A Hf atom (in C9H24HfN3; bonded to 3 N, and to 3 O of the surface) of the adsorbed product of the step Hf(NEtMe)4 → Hf(NEtMe)3* + NEtMe* on clean m-HfO₂(1̄11) (areal coverage of 0.76 per square nanometer) was studied in r2SCAN ΔSCF on r2SCAN+rVV10 geometries (remark: its lab check passed, but had no case like this; its calibration, in a metal, may not carry over; the product may have lower forms; less sure for a transition metal in a compound), where its core-level Hf 4f7/2 binding energy (from the vacuum level of the adsorbate-free surface, calibrated to one measured line) equals 21.18 eV.